Computed values

We ran r2SCAN meta-GGA on ZnCu2Mn2Hf (space group Imm2) and found that its average distance from Mn to its 6 nearest neighbors is 2.379 angstrom.